{"formula": "a regular Si-Si bond with added 2 H near the interface of SiO2 on Si0.75Ge0.25(001) strained to Si", "case": "1.5 Å into the Si0.75Ge0.25 from interface 1", "xc": "HSE", "remark": "one site in one model; shallow levels aren't counted; includes a wider rearrangement of the stack; its depth differs with its charge", "charge state with the lowest formation energy at every Fermi level in the Si0.75Ge0.25 gap [e]": 0.00}